Computed values

* trigonal ordered In0.75Ga0.25S in P3m1, no. 156, mercury dopant on an indium site (HgIn) (site 1 of 3), 1 in 12: HSE06+D3(BJ) (remark: doubtful) calculated maximum gap around the Fermi energy 1.176 eV, total spin moment ms of the cell 0.500 Bohr magnetons, maximum local spin moment 0.044 Bohr magnetons
* β-Si3N4 in P63/m, no. 176, neutral missing silicon atom (VSi), 28-atom cell: DFT (PBE) total spin moment ms of the cell 3.986 Bohr magnetons, maximum local spin moment 0.621 Bohr magnetons
* trigonal SbTe2 in P-3m1, no. 164: DFT (PBEsol) a-axis length 4.383 Å, cell length c 5.543 Å
* tetragonal GaAlB2P4 in P-42m, no. 111: PET-OMAD-S+D3(BJ) (machine-learned potential) G_Hill 65.83 GPa, Young's modulus (Voigt–Reuss–Hill average) 166.5 GPa, ω_max(Γ) of the simulation cell 673.1 cm⁻¹
* trigonal CuLiClBr in P3m1, no. 156: DFT (PBEsol) a-axis length 3.872 Å, cell length c 6.415 Å, mass density 3.704 g/cc, mean distance to the closest neighbouring atom 2.358 Å, shortest interatomic distance 2.325 Å
* (100) tetragonal MgO surface in P42/mnm, no. 136, 11.1 Å film: DFT (PBE) mean distance to the closest neighbouring atom 1.924 Å, geometric slab thickness excluding atomic radii 8.656 Å, shortest interatomic distance 1.870 Å
* (010) α-PbF2 surface in Pnma, no. 62, 3.9 Å film: DFT (PBE) IP 7.02 eV
* orthorhombic MgGeN2 in Pna21, C substituting for N (site 2 of 2), 12.5% C: DFT (LDA) a-axis length 5.452 Å, lattice parameter b 6.606 Å, cell length c 5.221 Å, mean dopant-site bond length (CN = 4) 2.025 Å, change in cell volume per atom 2.156 %
* Cr, film, in (001) orientation,, about 10 Å thick, with Fe for the outermost Cr: DFT (PBE) (remark: doubtful) calculated electronic band gap 0.00 eV
* trigonal Zn2MgO3 in P3m1, no. 156, neutral missing magnesium atom (VMg), under +0.75% of biaxial strain in the (0001) plane ({111} on the underlying cubic axes), 24-atom cell, from the pure elements: DFT (PBE) defect formation enthalpy ΔHf 7.88 eV
* FeB-type YNi in Pnma, (001) surface, 5.4 Å film: DFT (PBEsol) surface energy γ 1.36 J/m^2
* hexagonal diamond (C): r2SCAN+D3(BJ) calculated electronic band gap 3.55 eV; vs measured: C (diamond, Fd-3m): band gap = 5.4 eV (298 K)